Simulation summary

When H₂O* + Cl* → HCl* + OH* on Mo(110) predosed to 5.3 Cl per nm² (lateral cell area: 1.12 nm²) is calculated with optB88-vdW//rev-vdW-DF2 (remark: not checked against measurements; the layer rearranges into a higher form than its reference, and a lower one may exist; an adsorbed state may be short-lived), the energy of reaction with all species adsorbed separately is 0.81 eV.
We ran r2SCAN+rVV10 on the reaction Mg(C5H5)2(g) + NH2* → NH(MgC5H5)* + C5H6(g) (exchange with a surface group; the two bonds swap partners) at a surface Al atom on otherwise clean AlN(10-10) (a neighbouring N bears H, 1.23 nm² cell) and found that its ΔZPE of reaction (separated reactants → separated products) is -0.04 eV.
We ran r2SCAN ΔSCF on r2SCAN+rVV10 geometries on a surface Si atom (bonded to H, Si and Ge, and to C of the adsorbate; 0.1 Å above the adsorbate-free surface's top heavy atom) beside reacted ZnMe2 (split into CH3Zn (on Ge) and CH3 (on Si)) on Si0.5Ge0.5(100)-(2×1), with one H on each dimer atom (coverage 0.82 per nm²) (remark: its lab check passed, but had no case like this; one random arrangement of the alloy; other products may be lower) and found that its Si 2p3/2 binding energy (referenced to the vacuum level of the adsorbate-free surface, calibrated to one measured line) is 104.38 eV, its binding energy offset of the silicon 2p3/2 photoemission peak from the substrate's own peak is 0.42 eV, its initial-state contribution to the Si 2p3/2 core-level shift relative to the substrate peak is -0.07 eV and its Si 2p3/2 core-level shift from the substrate line (final-state part only) is 0.49 eV.
When the formation of [SiO₂(C₉H₆NO)(OH)]²⁻ from [SiO₂(OH)₂]²⁻ and C₉H₇NO in aqueous solution with release of H₂O (ligand, in any protonation state: 8-hydroxyquinolinate) is calculated with DLPNO-CCSD(T)/CBS//B3LYP-D4 plus ωB97M-V/SMD solvation with no outer waters (remark: not checked against measurements, and ωB97M-V/SMD's mean absolute error on binding constants is 9.3 log units), the common logarithm of the reaction equilibrium constant at 25 °C is -2.4.
When MoF₆/m-HfO₂(001) (clean surface) (molecular adsorption, coverage 0.95 nm⁻²) is calculated with RPA+rSE@PBEsol//r2SCAN+rVV10 (remark: not checked against measurements; partly dissociated, with a bond stretched by over 18%; the surface is metastable, as it has a lower form; at best metastable, as a reacted form is lower in r2SCAN+rVV10; a bond of the surface opens), the binding energy to the surface (negative if bound) is -2.79 eV.
When a Ga adatom on bare GaAs(110) is calculated with transition-state theory on rev-vdW-DF2 with r2SCAN+rVV10's prefactor (remark: the same calculation in r2SCAN+rVV10 missed its lab check on barriers), the site-to-site jump frequency per path along the easiest direction at 25 °C is 1e+10 s⁻¹ and the site-to-site jump frequency per path along the easiest direction at 100 °C is 2.8e+10 s⁻¹.
When dissociation of adsorbed SiH₃CH₃ into adsorbed CH₃ and SiH₃ on the Si-terminated (111) surface of C54 TiSi₂ carrying 17.6 Ti atoms per nm² (lateral cell area: 1.36 nm²) is calculated with harmonic transition-state theory on optB88-vdW//rev-vdW-DF2 (remark: the same calculation in rev-vdW-DF2 missed its lab check on clean surfaces' barriers; the program warned about an electronic state; an adsorbed state may be short-lived; the barrier may be far too high, as the path may not begin at the reactant's lowest pose; the path may rise further; only an estimate, as no saddle converged; further bonds break past the saddle), the log10 of the reverse rate constant in s⁻¹ at 300 °C, per site at unit coverages is -5.9.
When a surface Co atom (bonded to 7 Si, and to Mo of the adsorbate; 0.7 Å below the adsorbate-free surface's top heavy atom) beside intact adsorbed MoCl5 on bare CoSi₂(111) slab whose topmost trilayer is Si–Co–Si (surface coverage 0.91 nm⁻²) is calculated with RPBE ΔSCF on r2SCAN+rVV10 geometries (remark: its lab check passed, but had no case like this; its calibration, in a metal, may not carry over; at best metastable, as a reacted form is lower), the EB(Co 2p3/2) (EF = 0, calibrated to one experimental line) is 778.62 eV.
When a Si atom (in a molecule with no bond to the surface; bonded to 2 N and 2 C) of intact adsorbed SiMe2(NMe2)2 on hydroxylated α-Al2O3(0001), with 15.3 bridging OH per nm² (coverage 0.73 per nm²) is calculated with PBEsol ΔSCF on r2SCAN+rVV10 geometries (remark: its lab check passed, but had no case like this), the Si 2p3/2 binding energy (referenced to the vacuum level of the adsorbate-free surface, calibrated to one measured line) is 105.51 eV.
We ran r2SCAN+rVV10 on V_S + N near the interface of amorphous SiO₂ on single-layer MoS₂ (defect depth 1.5 Å from interface 1, host monolayer MoS₂) (remark: one site in one model; one charge is only metastable; the same calculation in HSE06 missed its lab check) and found that its trap energy above the valence band of 1L MoS₂, +1/0 transition is -0.02 eV.
When Si-site Ir in beta-trisilicon tetranitride (charge -1, spin 1, about Cs symmetry, nucleus: Ir with 5 N at 1.94 to 2.51 Å, part of the defect and with the most spin) is calculated with HSE06 (remark: transition-metal guests' couplings missed their lab check; the ground state is unsure; much of the isotropic part may be the PAW potential's error; the PAW potential made test molecules' isotropic parts too large; the orbital term is left out, and may be large; the isotropic part lacks core polarization; in a test radical the isotropic part was over 25% off the all-electron value), the smallest-magnitude principal value of the ¹⁹³Ir hyperfine tensor is -40.4 MHz, the iridium-193 hyperfine tensor eigenvalue with the second-largest absolute value is -42.2 MHz and the ¹⁹³Ir A-tensor principal component of greatest magnitude is -109 MHz.
When Sn-site Mo in tetragonal rutile stannic oxide (charge 0, spin 1, about C2h symmetry, nucleus: O with 2 Sn at 2.05 to 2.06 Å and 1 Mo at 2.06 Å, 2.06 Å from the atom with the most spin, mean of 2 alike) is calculated with HSE06, the oxygen-17 hyperfine interaction tensor eigenvalue closest to zero is 2.07 MHz, the intermediate-magnitude principal value of the ¹⁷O hyperfine tensor is -3.78 MHz, the principal component of A(¹⁷O) with the largest absolute value is 5.18 MHz and the A_iso^core(¹⁷O) is 1.75 MHz.